compound, space group, functional, result
C6H16Cl2GeP2, No. 15, r2SCAN+rVV10, centre of gravity of the occupied H 1s states with respect to the top of the valence band -5.39 eV; Cl 3p orbital occupancy per atom 5.6; centre of gravity of the occupied Cl 3p states with respect to the top of the valence band -1.58 eV
Ag2CuPSe4, No. 82, r²SCAN, centre of gravity of the occupied Se 4p states with respect to the top of the valence band -3.33 eV
BaGeSe2, C2/c, r2SCAN+rVV10, centre of gravity of the occupied Se 4p states with respect to the top of the valence band -1.98 eV
AgKSSeTeZr, No. 11, r2SCAN+rVV10, centre of gravity of the occupied Te 5s states with respect to the top of the valence band -10.82 eV; Te 5p orbital occupancy per atom 4.6; centre of gravity of the occupied Te 5p states with respect to the top of the valence band -2.17 eV; Se 4p orbital occupancy per atom 4.9; centre of gravity of the occupied Se 4p states with respect to the top of the valence band -2.66 eV; S 3p orbital occupancy per atom 4.8
Ag2Cs2NpSe4, No. 12, r2SCAN+rVV10, centre of gravity of the occupied Np 5f states with respect to the top of the valence band -1.06 eV; Se 4p orbital occupancy per atom 4.8; centre of gravity of the occupied Se 4p states with respect to the top of the valence band -2.24 eV
As2SrTh, No. 166, r2SCAN+rVV10, centre of gravity of the occupied As 4p states with respect to the top of the valence band -1.40 eV
K3LiHf2Te6, C2/m, r2SCAN+rVV10, centre of gravity of the occupied Te 5p states with respect to the top of the valence band -2.07 eV
Cl12Li4Mn3Tl, No. 1, r2SCAN+U+rVV10, centre of gravity of the occupied Cl 3p states with respect to the top of the valence band -2.32 eV
AgAlSTe, No. 24, r2SCAN+rVV10, centre of gravity of the occupied Te 5p states with respect to the top of the valence band -2.45 eV; S 3p orbital occupancy per atom 4.8; centre of gravity of the occupied S 3p states with respect to the top of the valence band -3.56 eV
PaS8Tl3Y3, No. 166, r2SCAN+rVV10, centre of gravity of the occupied Pa 5f states with respect to the top of the valence band -1.30 eV; S 3p orbital occupancy per atom 4.6; centre of gravity of the occupied S 3p states with respect to the top of the valence band -3.59 eV
BiCl6MnRb, No. 163, r2SCAN+U+rVV10, centre of gravity of the occupied Mn 3d states with respect to the top of the valence band -2.48 eV; Cl 3p orbital occupancy per atom 5.6; centre of gravity of the occupied Cl 3p states with respect to the top of the valence band -1.98 eV
K4P2S9V, No. 33, r2SCAN+rVV10, centre of gravity of the occupied S 3p states with respect to the top of the valence band -2.28 eV
GaCr3Se5, C2/m, r²SCAN, centre of gravity of the occupied Se 4p states with respect to the top of the valence band -3.28 eV
SSeSn2, No. 26, r2SCAN+rVV10, centre of gravity of the occupied S 3p states with respect to the top of the valence band -3.34 eV
Bi4Se3Te3, No. 160, r2SCAN+rVV10, centre of gravity of the occupied Te 5p states with respect to the top of the valence band -2.20 eV; Se 4p orbital occupancy per atom 4.6; centre of gravity of the occupied Se 4p states with respect to the top of the valence band -2.54 eV
Ca2PaRb3S6, No. 12, r2SCAN+rVV10, centre of gravity of the occupied S 3p states with respect to the top of the valence band -1.01 eV